First-principles data

rutile-type CaBr<sub>2</sub> [P4<sub>2</sub>/mnm], (001) face, slab thickness = 6.6 Å
functional: r2SCAN
electron affinity (EA): 1.71 eV